Relaxed structures from a DFT study of TiF adsorbed on Al-terminated Al3Ti(110) precovered with 10.7 C per nm²

They can include metastable forms and reference structures, such as a clean host or a free molecule. Learned potentials proposed many of the starting structures, and made any amorphous part.

A slab (Al66C15FTi19), relaxed in rev-vdW-DF2 with the first 48 atoms held:
101
Lattice="10.842 0 0 -2.7105 12.9145 0 0 0 25" pbc="T T F"
Al 1.355 2.152 6
Al 4.066 2.152 6
Al 6.776 2.152 6
Al 9.487 2.152 6
Al -1.355 6.457 6
Al 1.355 6.457 6
Al 4.066 6.457 6
Al 6.776 6.457 6
Al -1.355 10.762 6
Al 1.355 10.762 6
Al 4.066 10.762 6
Al 6.776 10.762 6
Al 0 0 7.355
Ti 2.711 0 7.355
Al 5.421 0 7.355
Ti 8.132 0 7.355
Ti 0 4.305 7.355
Al 2.71 4.305 7.355
Ti 5.421 4.305 7.355
Al 8.132 4.305 7.355
Al 0 8.61 7.355
Ti 2.711 8.61 7.355
Al 5.421 8.61 7.355
Ti 8.131 8.61 7.355
Al 1.355 2.152 8.71
Al 4.066 2.152 8.71
Al 6.776 2.152 8.71
Al 9.487 2.152 8.71
Al -1.355 6.457 8.71
Al 1.355 6.457 8.71
Al 4.066 6.457 8.71
Al 6.776 6.457 8.71
Al -1.355 10.762 8.71
Al 1.355 10.762 8.71
Al 4.066 10.762 8.71
Al 6.776 10.762 8.71
Ti 0 0 10.066
Al 2.711 0 10.066
Ti 5.421 0 10.066
Al 8.132 0 10.066
Al 0 4.305 10.066
Ti 2.71 4.305 10.066
Al 5.421 4.305 10.066
Ti 8.132 4.305 10.066
Ti 0 8.61 10.066
Al 2.711 8.61 10.066
Ti 5.421 8.61 10.066
Al 8.131 8.61 10.066
Al 6.673 2.117 11.295
Al 4.092 6.439 11.252
Al -1.393 10.749 11.276
Al 1.339 2.119 11.412
Al 4.017 2.186 11.421
Al 1.409 6.482 11.423
Al -1.356 6.58 11.447
Al 6.733 6.577 11.392
Al 1.399 10.683 11.433
Al 6.71 10.911 11.371
Al 9.431 2.216 11.589
C 9.445 4.391 11.604
Al 4.063 10.728 11.564
Ti 7.928 0.176 12.717
Ti 5.767 4.372 12.724
Ti 8.173 8.898 12.731
Al 5.102 0.083 12.823
Al 5.269 8.499 12.829
Al -0.023 8.588 12.813
Ti 0.252 4.227 12.923
Ti -0.173 12.451 12.932
Al 2.935 4.365 12.978
Al 10.586 0.053 13.312
C 3.371 1.35 13.258
C 1.488 5.745 13.347
C -1.245 10.313 13.262
C 6.685 5.99 13.364
C 9.236 7.231 13.422
Al 8.462 4.955 13.454
C 9.232 1.573 13.588
C 1.599 11.413 13.926
Al 7.457 2.436 13.959
Al 1.663 1.914 14.153
Ti 2.864 9.73 14.173
Al 5.837 10.972 14.177
C 4.453 4.245 14.289
Al 2.378 7.128 14.283
C 6.853 9.189 14.341
C 6.193 0.979 14.359
Al 4.685 2.318 14.354
C 4.161 7.779 14.384
Al -0.147 6.42 14.535
C 1.028 8.468 14.571
C -0.865 4.566 14.688
Al 5.155 6.037 14.702
Al 7.551 7.267 14.677
Al 0.176 10.26 14.816
Al 8.423 10.646 14.903
Al 10.174 2.663 14.989
Al 3.216 12.155 15.14
C 4.272 10.547 15.405
Ti 5.256 8.847 15.753
F 5.353 8.428 17.506

A slab (Al66C15FTi19), relaxed in rev-vdW-DF2 with the first 48 atoms held:
101
Lattice="10.842 0 0 -2.7105 12.9145 0 0 0 25" pbc="T T F"
Al 1.355 2.152 6
Al 4.066 2.152 6
Al 6.776 2.152 6
Al 9.487 2.152 6
Al -1.355 6.457 6
Al 1.355 6.457 6
Al 4.066 6.457 6
Al 6.776 6.457 6
Al -1.355 10.762 6
Al 1.355 10.762 6
Al 4.066 10.762 6
Al 6.776 10.762 6
Al 0 0 7.355
Ti 2.711 0 7.355
Al 5.421 0 7.355
Ti 8.132 0 7.355
Ti 0 4.305 7.355
Al 2.71 4.305 7.355
Ti 5.421 4.305 7.355
Al 8.132 4.305 7.355
Al 0 8.61 7.355
Ti 2.711 8.61 7.355
Al 5.421 8.61 7.355
Ti 8.131 8.61 7.355
Al 1.355 2.152 8.71
Al 4.066 2.152 8.71
Al 6.776 2.152 8.71
Al 9.487 2.152 8.71
Al -1.355 6.457 8.71
Al 1.355 6.457 8.71
Al 4.066 6.457 8.71
Al 6.776 6.457 8.71
Al -1.355 10.762 8.71
Al 1.355 10.762 8.71
Al 4.066 10.762 8.71
Al 6.776 10.762 8.71
Ti 0 0 10.066
Al 2.711 0 10.066
Ti 5.421 0 10.066
Al 8.132 0 10.066
Al 0 4.305 10.066
Ti 2.71 4.305 10.066
Al 5.421 4.305 10.066
Ti 8.132 4.305 10.066
Ti 0 8.61 10.066
Al 2.711 8.61 10.066
Ti 5.421 8.61 10.066
Al 8.131 8.61 10.066
Al 6.661 2.07 11.311
Al 6.681 6.568 11.302
Al 6.725 10.784 11.323
Al 1.32 2.157 11.387
Al 1.407 6.407 11.421
Al -1.351 6.538 11.412
Al -1.431 10.654 11.362
Al 1.31 10.674 11.443
Al 4.01 10.821 11.426
Al 4.013 2.139 11.468
Al 9.372 2.234 11.658
C 9.457 4.384 11.661
Al 4.083 6.816 11.655
Al 10.566 0.013 12.638
Ti 8.033 8.6 12.601
Ti 5.906 4.391 12.723
Al -0.03 8.526 12.807
Al 3.008 4.403 12.922
Ti -0.218 12.591 12.851
Al 2.38 12.903 12.941
Ti 5.21 12.904 12.865
Al 5.342 9.025 13.031
Ti 0.24 4.141 13.072
C 3.414 1.379 13.337
C 6.78 6.126 13.303
C 1.475 5.663 13.374
C 9.296 7.205 13.407
Al 8.528 5.099 13.517
C 4.425 10.939 13.495
C 1.284 11.228 13.484
C 4.094 7.662 13.627
C 9.298 1.577 13.733
Al 7.451 2.398 13.876
Ti 2.7 9.835 13.883
Al 2.378 7.149 14.146
Al 1.593 1.833 14.153
C 4.555 4.298 14.215
C 7.064 9.299 14.218
C -1.794 12.76 14.224
Al 4.767 2.347 14.349
C 6.231 0.898 14.353
Al 5.139 6.192 14.507
Al -2.144 10.704 14.457
Al -0.108 6.48 14.581
C 0.998 8.409 14.595
C -0.881 4.693 14.825
Al 7.536 7.39 14.82
Al 6.066 10.933 14.754
Al 0.272 10.194 15.012
Ti 10.082 0.241 15.181
Al 9.938 2.875 15.183
Al 3.761 12.051 15.234
F 9.823 1.769 16.58

A slab (Al66C15FTi19), relaxed in rev-vdW-DF2 with the first 48 atoms held:
101
Lattice="10.842 0 0 -2.7105 12.9145 0 0 0 25" pbc="T T F"
Al 1.355 2.152 6
Al 4.066 2.152 6
Al 6.776 2.152 6
Al 9.487 2.152 6
Al -1.355 6.457 6
Al 1.355 6.457 6
Al 4.066 6.457 6
Al 6.776 6.457 6
Al -1.355 10.762 6
Al 1.355 10.762 6
Al 4.066 10.762 6
Al 6.776 10.762 6
Al 0 0 7.355
Ti 2.711 0 7.355
Al 5.421 0 7.355
Ti 8.132 0 7.355
Ti 0 4.305 7.355
Al 2.71 4.305 7.355
Ti 5.421 4.305 7.355
Al 8.132 4.305 7.355
Al 0 8.61 7.355
Ti 2.711 8.61 7.355
Al 5.421 8.61 7.355
Ti 8.131 8.61 7.355
Al 1.355 2.152 8.71
Al 4.066 2.152 8.71
Al 6.776 2.152 8.71
Al 9.487 2.152 8.71
Al -1.355 6.457 8.71
Al 1.355 6.457 8.71
Al 4.066 6.457 8.71
Al 6.776 6.457 8.71
Al -1.355 10.762 8.71
Al 1.355 10.762 8.71
Al 4.066 10.762 8.71
Al 6.776 10.762 8.71
Ti 0 0 10.066
Al 2.711 0 10.066
Ti 5.421 0 10.066
Al 8.132 0 10.066
Al 0 4.305 10.066
Ti 2.71 4.305 10.066
Al 5.421 4.305 10.066
Ti 8.132 4.305 10.066
Ti 0 8.61 10.066
Al 2.711 8.61 10.066
Ti 5.421 8.61 10.066
Al 8.131 8.61 10.066
Al -1.352 6.528 11.318
Al -1.356 10.665 11.256
Al 6.77 10.738 11.269
Al 1.309 10.836 11.336
Al 4.057 10.834 11.282
Al 6.67 2.014 11.375
Al 1.325 2.152 11.375
Al 6.762 6.6 11.446
Al 4.017 2.14 11.486
Al 9.328 2.25 11.502
Al 1.421 6.489 11.456
Al 4.105 6.657 11.539
C 9.463 4.426 11.628
Ti 5.867 4.264 12.685
Al -0.041 8.58 12.764
Ti -0.321 12.621 12.812
Al 2.415 12.887 12.794
Ti 0.271 4.244 12.946
Al 5.523 8.859 12.924
Ti 2.909 9.086 12.874
Al 2.942 4.51 12.996
Ti 5.284 12.559 12.991
Al 10.581 0.745 13.215
C 4.261 10.686 13.307
C 3.538 1.237 13.379
C 1.426 5.849 13.41
C 6.931 5.94 13.448
Al 8.446 4.64 13.491
C 4.055 7.502 13.52
Ti 8.158 10.397 13.66
Al 7.696 2.171 13.998
Al 2.012 2.254 14.148
C 7.016 12.016 14.101
C 6.407 0.711 14.204
Al 4.99 2.233 14.233
C 4.541 4.179 14.188
C -1.212 7.804 14.21
C 1.388 9.018 14.243
Al 7.749 7.506 14.26
Al 5.111 6.084 14.365
C 6.787 9.123 14.44
Al 1.258 11 14.392
Al 2.325 7.214 14.547
C -0.77 11.077 14.521
C -0.843 4.469 14.674
Al -0.103 6.218 14.735
Al 5.715 10.662 14.943
C 0.57 1.371 15.078
Al 9.926 2.636 15.234
Al 3.521 11.896 15.2
Al -2.071 12.389 15.293
Ti -0.343 9.13 15.396
F -0.465 8.923 17.194

A slab (Al66C15FTi19), relaxed in rev-vdW-DF2 with the first 48 atoms held:
101
Lattice="10.842 0 0 -2.7105 12.9145 0 0 0 25" pbc="T T F"
Al 1.355 2.152 6
Al 4.066 2.152 6
Al 6.776 2.152 6
Al 9.487 2.152 6
Al -1.355 6.457 6
Al 1.355 6.457 6
Al 4.066 6.457 6
Al 6.776 6.457 6
Al -1.355 10.762 6
Al 1.355 10.762 6
Al 4.066 10.762 6
Al 6.776 10.762 6
Al 0 0 7.355
Ti 2.711 0 7.355
Al 5.421 0 7.355
Ti 8.132 0 7.355
Ti 0 4.305 7.355
Al 2.71 4.305 7.355
Ti 5.421 4.305 7.355
Al 8.132 4.305 7.355
Al 0 8.61 7.355
Ti 2.711 8.61 7.355
Al 5.421 8.61 7.355
Ti 8.131 8.61 7.355
Al 1.355 2.152 8.71
Al 4.066 2.152 8.71
Al 6.776 2.152 8.71
Al 9.487 2.152 8.71
Al -1.355 6.457 8.71
Al 1.355 6.457 8.71
Al 4.066 6.457 8.71
Al 6.776 6.457 8.71
Al -1.355 10.762 8.71
Al 1.355 10.762 8.71
Al 4.066 10.762 8.71
Al 6.776 10.762 8.71
Ti 0 0 10.066
Al 2.711 0 10.066
Ti 5.421 0 10.066
Al 8.132 0 10.066
Al 0 4.305 10.066
Ti 2.71 4.305 10.066
Al 5.421 4.305 10.066
Ti 8.132 4.305 10.066
Ti 0 8.61 10.066
Al 2.711 8.61 10.066
Ti 5.421 8.61 10.066
Al 8.131 8.61 10.066
Al 6.664 2.053 11.312
Al -1.449 10.686 11.302
Al 6.689 10.771 11.302
Al 1.338 2.118 11.439
Al 4.016 2.222 11.388
Al 1.385 6.388 11.45
Al 9.454 6.523 11.446
Al 6.689 6.558 11.433
Al 1.298 10.743 11.375
Al 4.019 10.817 11.386
Al 4.063 6.678 11.591
Al 9.369 2.153 11.683
C 9.445 4.315 11.664
Ti 8.087 8.745 12.587
Al 4.967 0.116 12.68
Ti 5.783 4.268 12.714
Al 7.799 12.788 12.672
Al -0.049 8.561 12.773
Al 2.904 4.33 12.881
Ti -0.277 12.434 12.945
Ti 5.124 12.816 12.892
Al 5.386 8.887 13.05
Ti 0.174 4.083 13.112
C 3.254 1.332 13.186
Ti 2.673 9.359 13.3
C 1.423 5.597 13.383
C 6.765 5.912 13.449
C 9.297 7.309 13.363
C 1.413 11.243 13.432
Al 8.382 4.764 13.493
C 4.372 10.702 13.498
C 4.048 7.535 13.572
C 9.186 1.466 13.764
Al 7.301 2.241 13.93
Al 1.508 1.761 14.164
C 4.405 4.171 14.191
C 6.053 0.743 14.306
Al 4.594 2.224 14.323
Al 2.396 6.954 14.336
C 7.086 9.204 14.288
C -1.865 12.69 14.291
Al 5.036 6.048 14.469
Al -0.173 6.444 14.486
C 1.057 8.35 14.469
Al 7.651 7.282 14.632
Al -2.058 10.639 14.647
Al 6.05 10.867 14.646
Al 3.063 11.714 14.736
C 9.86 4.665 14.798
Al 0.516 10.188 14.999
Ti 10.011 0.196 15.223
Al 9.765 2.843 15.172
F 9.754 1.744 16.585

A slab (Al66C15FTi19), relaxed in rev-vdW-DF2 with the first 48 atoms held:
101
Lattice="10.842 0 0 -2.7105 12.9145 0 0 0 25" pbc="T T F"
Al 1.355 2.152 6
Al 4.066 2.152 6
Al 6.776 2.152 6
Al 9.487 2.152 6
Al -1.355 6.457 6
Al 1.355 6.457 6
Al 4.066 6.457 6
Al 6.776 6.457 6
Al -1.355 10.762 6
Al 1.355 10.762 6
Al 4.066 10.762 6
Al 6.776 10.762 6
Al 0 0 7.355
Ti 2.711 0 7.355
Al 5.421 0 7.355
Ti 8.132 0 7.355
Ti 0 4.305 7.355
Al 2.71 4.305 7.355
Ti 5.421 4.305 7.355
Al 8.132 4.305 7.355
Al 0 8.61 7.355
Ti 2.711 8.61 7.355
Al 5.421 8.61 7.355
Ti 8.131 8.61 7.355
Al 1.355 2.152 8.71
Al 4.066 2.152 8.71
Al 6.776 2.152 8.71
Al 9.487 2.152 8.71
Al -1.355 6.457 8.71
Al 1.355 6.457 8.71
Al 4.066 6.457 8.71
Al 6.776 6.457 8.71
Al -1.355 10.762 8.71
Al 1.355 10.762 8.71
Al 4.066 10.762 8.71
Al 6.776 10.762 8.71
Ti 0 0 10.066
Al 2.711 0 10.066
Ti 5.421 0 10.066
Al 8.132 0 10.066
Al 0 4.305 10.066
Ti 2.71 4.305 10.066
Al 5.421 4.305 10.066
Ti 8.132 4.305 10.066
Ti 0 8.61 10.066
Al 2.711 8.61 10.066
Ti 5.421 8.61 10.066
Al 8.131 8.61 10.066
Al 6.612 2.092 11.278
Al 9.473 6.501 11.291
Al 6.799 10.741 11.345
Al -1.36 10.809 11.271
Al 4.093 10.753 11.306
Al 1.272 2.087 11.367
Al 3.99 2.211 11.392
Al 1.461 6.372 11.35
Al 6.773 6.571 11.44
Al 1.289 10.753 11.371
Al 9.392 2.205 11.52
Al 4.119 6.66 11.539
C 9.46 4.389 11.607
Ti 5.795 4.251 12.69
Al 2.078 12.893 12.712
Ti 4.86 12.79 12.822
Ti 0.283 4.269 12.875
Al 5.542 8.731 12.871
Al 7.596 12.863 12.926
Al 2.905 4.606 12.99
Al 0.294 7.995 12.997
C 3.316 1.256 13.145
Ti 2.973 9.113 13.051
C 8.936 1.354 13.327
Ti -0.686 12.545 13.339
Al 8.439 4.557 13.447
C 6.934 5.866 13.412
C 1.312 5.955 13.411
C 4.354 10.699 13.431
Ti -2.006 9.603 13.543
C 4.069 7.447 13.554
Al 7.302 2.247 13.896
Al 1.867 2.246 14.007
C 6.995 9.105 14.11
C 6.1 0.713 14.183
Al 4.672 2.206 14.239
C 4.466 4.173 14.198
Al 5.139 6.045 14.448
Al 7.723 7.345 14.376
C -1.192 7.693 14.366
C 1.51 8.906 14.438
Al 6.237 10.858 14.443
Al 1.125 10.852 14.473
C 0.695 0.729 14.558
Al 10.138 2.226 14.591
C -0.852 4.175 14.647
Al 2.38 7.101 14.686
Al -0.127 5.982 14.926
C -0.836 10.718 14.881
Al 3.442 11.794 14.999
Al -2.338 11.911 15.507
Ti -0.148 8.866 15.675
F -0.237 8.684 17.475

A slab (Al66C15Ti18), relaxed in rev-vdW-DF2 with the first 48 atoms held:
99
Lattice="10.842 0 0 -2.7105 12.9145 0 0 0 25" pbc="T T F"
Al 1.355 2.152 6
Al 4.066 2.152 6
Al 6.776 2.152 6
Al 9.487 2.152 6
Al -1.355 6.457 6
Al 1.355 6.457 6
Al 4.066 6.457 6
Al 6.776 6.457 6
Al -1.355 10.762 6
Al 1.355 10.762 6
Al 4.066 10.762 6
Al 6.776 10.762 6
Al 0 0 7.355
Ti 2.711 0 7.355
Al 5.421 0 7.355
Ti 8.132 0 7.355
Ti 0 4.305 7.355
Al 2.71 4.305 7.355
Ti 5.421 4.305 7.355
Al 8.132 4.305 7.355
Al 0 8.61 7.355
Ti 2.711 8.61 7.355
Al 5.421 8.61 7.355
Ti 8.131 8.61 7.355
Al 1.355 2.152 8.71
Al 4.066 2.152 8.71
Al 6.776 2.152 8.71
Al 9.487 2.152 8.71
Al -1.355 6.457 8.71
Al 1.355 6.457 8.71
Al 4.066 6.457 8.71
Al 6.776 6.457 8.71
Al -1.355 10.762 8.71
Al 1.355 10.762 8.71
Al 4.066 10.762 8.71
Al 6.776 10.762 8.71
Ti 0 0 10.066
Al 2.711 0 10.066
Ti 5.421 0 10.066
Al 8.132 0 10.066
Al 0 4.305 10.066
Ti 2.71 4.305 10.066
Al 5.421 4.305 10.066
Ti 8.132 4.305 10.066
Ti 0 8.61 10.066
Al 2.711 8.61 10.066
Ti 5.421 8.61 10.066
Al 8.131 8.61 10.066
Al 6.649 2.094 11.304
Al 6.697 6.566 11.274
Al -1.409 10.604 11.344
Al -1.32 6.535 11.429
Al 1.418 6.456 11.412
Al 1.302 10.657 11.433
Al 4.013 10.809 11.398
Al 6.765 10.842 11.397
Al 1.353 2.12 11.46
Al 4.012 2.107 11.471
Al 9.381 2.234 11.586
C 9.45 4.413 11.616
Al 4.11 6.848 11.676
Ti 8.038 8.53 12.607
Ti 5.968 4.419 12.733
Ti 7.868 0.02 12.817
Ti -0.243 12.589 12.814
Ti 0.238 4.205 12.919
Al 3.052 4.392 12.896
Al -0.078 8.566 12.914
Al 10.47 0.071 13.009
Al 2.359 12.868 12.954
Al 5.366 9.065 13.092
C 1.53 5.662 13.334
C 6.807 6.197 13.276
C 3.368 1.395 13.358
C 4.401 10.922 13.438
C 9.31 7.143 13.471
C 1.261 11.185 13.464
C 9.256 1.587 13.562
Al 8.551 5.082 13.561
C 4.128 7.675 13.638
Al 7.495 2.418 13.908
Ti 2.701 9.828 13.858
C 4.596 4.307 14.197
Al 2.42 7.128 14.152
C 7.13 9.405 14.232
C -1.629 12.511 14.217
C 6.233 0.907 14.322
Al 4.784 2.35 14.322
Al -1.971 10.565 14.322
Al 5.179 6.209 14.508
Al 1.715 1.462 14.588
Al -0.058 6.371 14.591
C 1.043 8.359 14.637
Al 6.145 11.128 14.612
C -0.791 4.509 14.732
Al 10.257 2.606 14.942
Al 7.53 7.447 14.885
Al 0.368 10.139 15.13
Al 3.82 12.044 15.217
